With PBEsol, we obtain for neutral indium on the gallium site in Zr-In-Ga compound Zr2InGa2 (P4/mbm, No. 127) (30-atom cell, μi = μi(pure element)) a formation enthalpy of 1.16 eV.
With MS-B86bl, we obtain for a neutral lithium interstitial defect in In4As3Sb (Pmm2, No. 25) (32-atom cell, μi = μi(pure element)) (remark: doubtful: it includes the strain energy of another functional's geometry) a formation enthalpy of -0.48 eV.
With r²SCAN+rVV10, we obtain for a sheet of Ta2NiS4 (P-3m1) (1 layer) (remark: doubtful) an energy of cleavage of 0.41 J m-2.
With HSE06, we obtain for Sr3PbCu2O4F4 (Amm2, No. 38) a computed Eg of 0.00 eV.
With PBEsol, we obtain for a (110)-oriented surface of Heusler Ni2MnSn (Fm-3m, No. 225) (d_slab = 6.3 Å) a total magnetic moment per atom of 1.11 Bohr magnetons per atom.
Calculations on platinum telluride (Pt2Te) (P63/mmc, No. 194) with r²SCAN+SOC yield a DOS within ~0.2 eV of EF of 0.480 states/eV per atom.
Calculations on Cu substituting for Au (site 1 of 2) in Ba4Au2AsP (P2/m) (1 in 8) with r2SCAN yield a cell length a of 8.114 Å, a unit-cell parameter b of 4.760 Å, a cell length c of 8.250 Å, an average distance from the impurity site to the 6 nearest atoms of 3.496 Å and a ΔV/V (per-atom volumes) of 0.073 %.
With SevenNet-0 (machine-learned potential), we obtain for a (010)-oriented surface of La-Y-Ni-Zn compound LaY2Ni4Zn2 (C2/m, No. 12) (d_slab = 6.2 Å) an E_surf of 1.06 J m-2.